r2SCAN + T-matrix and Boltzmann transport run on GaInO₄Zn (R3m, #160), Sb replacing Zn, modeled as ordered, 1 x 10^20 defects per cm^3 of charge +3, ignoring phonon scattering by free carriers, mean over all directions (remark: this method missed its lab check on dopants that give free carriers; the defect's scattering is probably a little low; the real, disordered material conducts heat much less well) finished: κ_lat at 300 K with the defect modeled as a pure force-constant perturbation = 18.7 W/(m K)
PBEsol (partly with r2SCAN force constants) + T-matrix and Boltzmann transport run on β-Si3N4 (P63/m), Sb on Si's site, charge -1, Sb relaxed off the site, like an interstitial beside a vacancy, no free-carrier scattering, 1e20 defects/cm³ (remark: the same calculation in r2SCAN missed its lab check on dopants that give free carriers; the defect's scattering is probably a little low; this method makes the pure crystal's conductivity far too high) finished: in-plane (⊥ c) lattice thermal conductivity at 300 K = 43.0 W/(m K), lattice contribution to the thermal conductivity in the c direction at 300 K = 76.4 W/(m K)